amorphous In-Ga-Zn oxide (In:Ga:Zn = 3:1:2), Zn atom (bonded to 4 O at 1.89 to 2.17 Å), defect-free, quenched sample 7 by LAK on r²SCAN geometries (remark: such values missed their lab check; a learned potential made the glass) -> C_Q (e²qQ/h) of ⁶⁷Zn -25.2 MHz
amorphous InGaZnO4 of low density (5.53 g/cm³), Zn atom (with a share of the trapped electrons; neighbours O at 1.96, 2.09 and 2.34 Å; nearest metal Zn at 2.49 Å; 2.47 Å from the defect) at interstitial H (charge -1; as a hydroxyl; nearest metals Ga at 2.4 Å, Zn at 2.5 Å, Zn at 2.5 Å, Zn at 2.9 Å and Ga at 3.1 Å) by LAK on r²SCAN geometries (remark: such values missed their lab check; a learned potential made the glass; it may ionize in a larger cell; metals trap two of the electrons, and in HSE06 such forms are almost never as stable as charge +1; includes a lasting rearrangement of the glass; the sign means little, as η is near 1) -> C_Q (e²qQ/h) of ⁶⁷Zn 31.2 MHz, quadrupole asymmetry parameter η 0.99
In-Ga-Zn oxide (amorphous, 1:3:6 metal atomic ratio), Zn atom (bonded to 5 O; 3.50 Å from the defect) at an O vacancy holding two H (charge 0; as two H on metals; the missing O was bonded to 1 In, 1 Ga and 2 Zn; nearest metals Ga at 1.8 Å, Zn at 1.8 Å, Zn at 2.5 Å, In at 2.9 Å and Zn at 3.5 Å) by DFT (r2SCAN) (remark: such values missed their lab check; a learned potential made the glass; includes a lasting rearrangement of the glass) -> C_Q (e²qQ/h) of ⁶⁷Zn 13.5 MHz, quadrupole asymmetry parameter η 0.83
In-Ga-Zn oxide (amorphous, 5:1:3 metal atomic ratio), Zn atom (bonded to 5 O; 2.63 Å from the defect) at interstitial H (charge -1; as a hydroxyl; nearest metals Ga at 2.4 Å, Ga at 2.6 Å, Zn at 2.6 Å, In at 2.7 Å and In at 2.8 Å) by DFT (r2SCAN) (remark: such values missed their lab check; a learned potential made the glass; it may ionize in a larger cell; metals trap two of the electrons, and in HSE06 such forms are almost never as stable as charge +1; includes a lasting rearrangement of the glass) -> C_Q (e²qQ/h) of ⁶⁷Zn -11.5 MHz, quadrupole asymmetry parameter η 0.34
In-Zn-O in the amorphous phase (In:Zn at. ratio 1:1), Zn atom (bonded to 4 O; 2.09 Å from the defect) at an O vacancy holding one H (charge +1; as H on metal; the missing O was bonded to 2 In and 1 Zn; nearest metals In at 2.0 Å, Zn at 2.1 Å, In at 2.2 Å, In at 3.1 Å and Zn at 3.7 Å) by LAK on r²SCAN geometries (remark: such values missed their lab check; a learned potential made the glass) -> C_Q (e²qQ/h) of ⁶⁷Zn -23.8 MHz
In-Zn-O in the amorphous phase (In:Zn at. ratio 1:3), Zn atom (bonded to 4 O; 3.35 Å from the defect) at interstitial H (charge -1; as H on metal; nearest metals Zn at 1.6 Å, Zn at 1.8 Å, Zn at 1.8 Å, Zn at 2.5 Å and Zn at 3.3 Å) by LAK on r²SCAN geometries (remark: such values missed their lab check; a learned potential made the glass; usually not the lowest form at this charge) -> C_Q (e²qQ/h) of ⁶⁷Zn -17.8 MHz
amorphous In-Zn oxide (In:Zn = 1:2), Zn atom (bonded to 4 O; 2.57 Å from the defect) at an O vacancy holding two H (charge +2; as one H on metal and a hydroxyl; the missing O was bonded to 2 In and 2 Zn; nearest metals Zn at 2.0 Å, In at 2.1 Å, In at 2.6 Å, Zn at 3.0 Å and Zn at 3.0 Å) by DFT (r2SCAN) (remark: such values missed their lab check; a learned potential made the glass) -> C_Q (e²qQ/h) of ⁶⁷Zn 13.9 MHz, quadrupole asymmetry parameter η 0.72
Ga-Zn-O in the amorphous phase (Ga:Zn at. ratio 1:5), Zn atom (bonded to 4 O at 1.88 to 2.08 Å), defect-free, quenched sample 2 by LAK on r²SCAN geometries (remark: such values missed their lab check; a learned potential made the glass) -> C_Q (e²qQ/h) of ⁶⁷Zn 31.4 MHz
In-Ga-Zn oxide (amorphous, 1:2:1 metal atomic ratio), Zn atom (bonded to 4 O; 3.31 Å from the defect) at interstitial H (charge -1; as a hydroxyl; nearest metals Zn at 2.3 Å, Ga at 2.4 Å, Zn at 2.9 Å, In at 2.9 Å and Ga at 3.0 Å) by LAK on r²SCAN geometries (remark: such values missed their lab check; a learned potential made the glass; metals trap two of the electrons, and in HSE06 such forms are almost never as stable as charge +1; includes a lasting rearrangement of the glass) -> C_Q (e²qQ/h) of ⁶⁷Zn 30.6 MHz
amorphous In-Ga-Zn oxide (In:Ga:Zn = 2:3:1), Zn atom (bonded to 4 O at 1.90 to 2.09 Å), defect-free, quenched sample 1 by r²SCAN with semicore states (remark: such values missed their lab check; a learned potential made the glass) -> C_Q (e²qQ/h) of ⁶⁷Zn 27.0 MHz
amorphous In-Ga-Zn oxide (In:Ga:Zn = 2:1:2), Zn atom (bonded to 5 O; 3.92 Å from the defect) at an O vacancy holding two H (charge +2; as one H on metal and a hydroxyl; the missing O was bonded to 2 In and 2 Zn; nearest metals In at 2.2 Å, In at 2.6 Å, Zn at 2.7 Å, Zn at 3.0 Å and In at 3.8 Å) by DFT (r2SCAN) (remark: such values missed their lab check; a learned potential made the glass; the structure isn't a minimum in HSE06) -> C_Q (e²qQ/h) of ⁶⁷Zn 24.6 MHz, quadrupole asymmetry parameter η 0.51
In-Ga-Zn oxide (amorphous, 3:2:1 metal atomic ratio), Zn atom (bonded to 5 O; 3.65 Å from the defect) at an O vacancy holding one H (charge +1; as H on metal; the missing O was bonded to 3 In and 1 Ga; nearest metals Ga at 2.1 Å, In at 2.2 Å, In at 2.3 Å, In at 2.6 Å and Zn at 3.6 Å) by HSE06 on r²SCAN geometries (remark: such values missed their lab check; a learned potential made the glass) -> C_Q (e²qQ/h) of ⁶⁷Zn 24.7 MHz
In-Ga-Zn oxide (amorphous, 1:3:2 metal atomic ratio), Zn atom (bonded to 4 O at 1.95 to 2.15 Å), defect-free, quenched sample 7 by LAK on r²SCAN geometries (remark: such values missed their lab check; a learned potential made the glass) -> C_Q (e²qQ/h) of ⁶⁷Zn 22.1 MHz
In-Ga-Zn oxide (amorphous, 2:1:1 metal atomic ratio), Zn atom (bonded to 4 O at 1.92 to 2.14 Å), defect-free, quenched sample 4 by DFT (r2SCAN) (remark: such values missed their lab check; a learned potential made the glass) -> C_Q (e²qQ/h) of ⁶⁷Zn 21.2 MHz, quadrupole asymmetry parameter η 0.65
In-Ga-Zn oxide (amorphous, 4:2:3 metal atomic ratio), Zn atom (bonded to 4 O at 1.90 to 2.00 Å), defect-free, quenched sample 1 by DFT (r2SCAN) (remark: such values missed their lab check; a learned potential made the glass) -> C_Q (e²qQ/h) of ⁶⁷Zn 25.8 MHz, quadrupole asymmetry parameter η 0.60
In-Ga-Zn oxide (amorphous, 4:1:1 metal atomic ratio), Zn atom (bonded to 4 O at 1.92 to 2.14 Å), defect-free, quenched sample 2 by r²SCAN with semicore states (remark: such values missed their lab check; a learned potential made the glass; the sign means little, as η is near 1) -> C_Q (e²qQ/h) of ⁶⁷Zn 35.5 MHz
In-Ga-Zn oxide (amorphous, 1:1:2 metal atomic ratio), Zn atom (bonded to 4 O; 2.56 Å from the defect) at interstitial H (charge +1; as a hydroxyl; nearest metals Zn at 2.6 Å, In at 2.6 Å, In at 2.8 Å, Zn at 2.8 Å and Ga at 3.0 Å) by HSE06 on r²SCAN geometries (remark: such values missed their lab check; a learned potential made the glass; the sign means little, as η is near 1) -> C_Q (e²qQ/h) of ⁶⁷Zn -25.7 MHz
In-Ga-Zn oxide (amorphous, 3:1:1 metal atomic ratio), Zn atom (bonded to 4 O at 1.94 to 2.11 Å), defect-free, quenched sample 4 by DFT (r2SCAN) (remark: such values missed their lab check; a learned potential made the glass) -> C_Q (e²qQ/h) of ⁶⁷Zn 21.0 MHz, quadrupole asymmetry parameter η 0.56
In-Ga-Zn oxide (amorphous, 1:1:4 metal atomic ratio), Zn atom (bonded to 4 O; 2.90 Å from the defect) at an O vacancy holding one H (charge -1; as H on metal; the missing O was bonded to 4 Zn; nearest metals Zn at 1.1 Å, Zn at 1.6 Å, Zn at 2.2 Å, Zn at 3.2 Å and Zn at 3.3 Å) by LAK on r²SCAN geometries (remark: such values missed their lab check; a learned potential made the glass; metals trap two of the electrons, and in HSE06 such forms are almost never as stable as charge +1; includes a lasting rearrangement of the glass) -> C_Q (e²qQ/h) of ⁶⁷Zn 20.2 MHz